DFT results

Task: estimate the r2SCAN result for an O atom (neighbours Zn at 1.94 Å (which has 4 O), In at 2.05 Å (4 O), In at 2.10 Å (5 O); 3.28 Å from the defect) at an O vacancy holding one H (charge +1; as H on metal; the missing O was bonded to 1 In and 2 Zn; nearest metals Zn at 1.9 Å, In at 1.9 Å, Zn at 2.4 Å, In at 3.4 Å and In at 3.5 Å) in amorphous In-Zn-O with In:Zn = 2:1 (remark: such values missed their lab check; a learned potential made the glass; the sign means little, as η is near 1).
Answer: quadrupole coupling C_Q of ¹⁷O -3.22 MHz and field-gradient asymmetry η 0.98